At the r2SCAN+SOC level, a (10-10) slab of Mg3RhPt2 (P-3m1) (11.4 Å thin film) shows a density of states N(E) averaged over approximately EF ± 0.2 eV of 0.390 states/eV per atom.
At the rev-vdW-DF2 level, a (110) slab of ZrCu2Ga (Fm-3m) (8.7 Å thin film) shows a density of states N(E) averaged over approximately EF ± 0.2 eV of 0.451 states/eV per atom.
According to DFT (PBEsol), a (100) slab of ScCoNiGe2 (I-4m2) (3.8 Å thin film) has a density of states N(E) averaged over approximately EF ± 0.2 eV of 0.676 states/eV per atom and a spin polarization near EF of 11.48 %.
According to r2SCAN meta-GGA, a (11-20) slab of NiCu5 (P-3m1) (6.3 Å thin film) has a density of states N(E) averaged over approximately EF ± 0.2 eV of 0.444 states/eV per atom, a spin polarization near EF of -26.66 % and a maximum site-projected spin moment of 0.873 μB.
At the HSE06 hybrid DFT level, a (001) slab of PdNi2Sn4 (C2/m) (5.1 Å thin film) (remark: doubtful) shows a density of states N(E) averaged over approximately EF ± 0.2 eV of 0.439 states/eV per atom.
According to rMS-RPBEl, a (100) slab of ordered CdS0.5Se0.5 (Pmmn) (5.8 Å thin film) has a density of states N(E) averaged over approximately EF ± 0.2 eV of 0.250 states/eV per atom.
At the r2SCAN meta-GGA level, a (100) slab of Ti4NbN4 (I4/m) (13.3 Å thin film) shows a density of states N(E) averaged over approximately EF ± 0.2 eV of 0.486 states/eV per atom.
According to AM05, a (110) slab of Pd3InSn2 (Cmcm) (12.2 Å thin film) has a density of states N(E) averaged over approximately EF ± 0.2 eV of 0.498 states/eV per atom.